r²SCAN+U predicts that Ba₃CaMo₂O₉ (space group #5) has an energy above hull of 10 meV/atom and a density of 6.02 g/cm³.
r²SCAN gives SrFe₄P₁₂ (space group #204) a magnetisation of 0.078 T and a spin polarisation at Fermi level of -79 %.
r²SCAN predicts that TiCuGa (space group #74) has a magnetisation of 0.35 T and a spin polarisation at Fermi level of 7 %.
r²SCAN gives the 119Sn Mössbauer spectrum of Sc3RuGa3Sn2 (space group P-62m) an isomer shift against CaSnO3 or SnO2 (Sn) of 1.78 mm/s, a quadrupole splitting (Sn) of 0.93 mm/s, a field gradient Vzz (Sn) of -11.3 ×10²¹ V/m² and a field gradient's asymmetry (Sn) of 0.00.
r²SCAN gives Ta2NbIr (space group Ama2) a plasma frequency of 3.92 eV, a rms Fermi velocity of 5.35 ×10⁵ m/s, a resistivity times mean free path of 17.6 ×10⁻¹⁶ Ω m², a lowest plasma frequency of 3.91 eV, a highest plasma frequency of 3.92 eV and a resistivity times mean free path along best axis of 17.5 ×10⁻¹⁶ Ω m².
r²SCAN+U gives CsCaUBr₆ (space group #163) a volume of 44 Å³/atom.
r²SCAN predicts that LaTaO4 (space group P2/c) has an elastic constant (C46) of -11.6 GPa.
r²SCAN+rVV10 gives LiTl₂AcCl₆ (space group #14) a nearest neighbours (Li–Cl) of 2.55 Å, a nearest neighbours (Ac–Cl) of 2.86 Å and a nearest neighbours (Tl–Cl) of 3.15 Å.
r²SCAN+U predicts that YMn₇O₁₂ (space group #204) has a states at the Fermi level of 0.15 per eV per atom.
r²SCAN gives MgZrNiRh (space group F-43m) a wavelength (dip in reflectance) of 700 nm and a reflectance (dip in reflectance) of 35 %.
r²SCAN predicts that URu₄B₄ (space group #142) has a formation energy of -0.5 eV/atom.
r²SCAN predicts that Y₂Pd₄Au₃ (space group #12) has a colour CIELAB (L*) of 75, a colour CIELAB (a*) of 1, a colour CIELAB (b*) of 0.00 and a colour CIELAB (C*) of 1.
r²SCAN+rVV10 predicts that RbPbBr₂Cl (space group #140) has a nearest neighbours (Pb–Cl) of 2.84 Å, a nearest neighbours (Pb–Br) of 2.98 Å and a nearest neighbours (Rb–Br) of 3.48 Å.
r²SCAN gives RbBa(CO₃)F (space group #187) an electron effective mass of 0.59 m_e.
r²SCAN+rVV10 gives TlOsHCl₆ (space group #8) a formation energy of -0.8 eV/atom.
r²SCAN+U+rVV10 gives Tl₂AgVCl₆ (space group #12) a mean spins with what they induce (V) of 2 μB.
r²SCAN+rVV10 shifted to the HSE06 gap predicts that C₁₃H₉Cl₂N₅ (space group #2) has a refractive index at 589 nm (at 41° from c) of 1.66, a refractive index at 589 nm (at 48° from b) of 1.95 and a refractive index at 589 nm (at 37° from a) of 2.02.
r²SCAN+rVV10 predicts that C₄H₂O₄ (space group #11) has a mean Bader basin volume (C) of 7.2 Å³, a mean Bader basin volume (H) of 1.2 Å³ and a mean Bader basin volume (O) of 15.4 Å³.
r²SCAN+rVV10 predicts that C₁₃H₉CuN₃O₃S₂ (space group #2) has a magnetic moment of 0.0 μB/atom.
r²SCAN predicts that SmIrGe₂ (space group #71) has an absorption of a small sphere in water (400 to 700 nm) of 12 μm²/μm³ and an absorption of a small sphere in water (700 to 1350 nm) of 7.1 μm²/μm³.
r²SCAN gives MgZr₄Zn₃ (space group #123) a unscreened plasma energy of free electrons of 2.14 eV, a lowest plasmon of 14.86 eV, a sunlight absorbed by an opaque piece of 44 %, a daylight through a 10 nm film of 17 %, a width of hyperbolic range of 0.00 eV and a mean interband ε2 from 800 to 2500 nm of 32.
r²SCAN gives LaRh₂As₂ (space group #129) an elastic constant (C11) of 206 GPa, an elastic constant (C12) of 88.8 GPa, an elastic constant (C13) of 119 GPa, an elastic constant (C33) of 214 GPa, an elastic constant (C44) of 66.8 GPa and an elastic constant (C66) of 35.1 GPa.
r²SCAN predicts that B3 AlP has an electron density of states mass of 0.77 m_e, an effective density of conduction states at 300 K of 1.7e+19 per cm³, a distance to the next conduction band of 0.91 eV, a hole mass of 0.60 m_e, a hole density of states mass of 2.4 m_e and an effective density of valence states at 300 K of 9.4e+19 per cm³.
HSE predicts that NaSbSeS (space group #160) has a calculated band gap of 1.4 eV.